Calculated properties

When BaSrGeAs2 [P2_1] is calculated with DFT (PBEsol), the volume is 28.7 Å³/atom.
When a (001) slab of LiCaSb [Pnma] (d_slab = 16.4 Å) is calculated with HSE06 hybrid DFT, the calculated E_g is 1.20 eV.
When a cadmium dopant on a scandium site (site 1 of 4) in ordered Sc2Hf0.5Ti0.5O5 [Cm] (1/12 substitution) is calculated with N12 (remark: doubtful: it includes the strain energy of another functional's geometry), the substitution energy is 8.37 eV.
When a neutral aluminum antisite on the gold site in ZrAuAl2 [P4/mmm] (supercell of 32 atoms) is calculated with r2SCAN meta-GGA, the mean radial displacement of the defect's first coordination shell (positive outward) is 0.005 angstrom and the max. displacement of host atoms is 0.088 angstrom.
When the (11-20) surface of Sc2AsSe [R-3m] (3.8 Å film) is calculated with r2SCAN meta-GGA, the average nearest-neighbour interatomic distance is 2.577 angstrom, the distance between the top and bottom atomic planes of the slab is 2.356 angstrom and the minimum distance between any two atoms is 2.571 angstrom.
When an arsenic dopant on a platinum site in Pt2In3 [P-3m1] (1/12 substitution) is calculated with r2SCAN meta-GGA (remark: doubtful), the substitution energy is 2.15 eV.
When PtGaGe [F-43m] is calculated with r2SCAN meta-GGA, the electronic DOS in a window of about ±0.4 eV centered on the Fermi energy is 0.290 states/eV per atom.
We ran HSE03 on a (100) slab of AgCd2AlS4 [I-42m] (d_slab = 11.5 Å) (remark: doubtful: it includes the strain energy of another functional's geometry) and found that its specific surface energy is 0.63 J m-2.
We ran vdW-DF-C09 on Cd substituting for Sn in La2Sn2O7 [Fd-3m] (1 in 8) and found that its total spin moment per cell is 2 Bohr magnetons and its largest atomic spin magnetic moment is 0.223 Bohr magnetons.
We ran HSE06 hybrid DFT on BaPbHgO2Br2 [Cm] and found that its calculated widest band gap in the vicinity of the Fermi level is 3.889 eV and its calculated E_LUMO − E_HOMO is 3.889 eV.
When a (110) slab of ZnCN2 [I-42d] (d_slab = 6.2 Å) is calculated with HISS (remark: doubtful: the cells may differ in a second way, such as a distortion that only some of them made, so their differences needn't come from the stated change), the ionization energy is 7.48 eV.
When Nb4VSn2 [R-3m] is calculated with DFT-LDA (remark: doubtful: it includes the strain energy of another functional's geometry), the heat of formation is -0.05 eV per atom.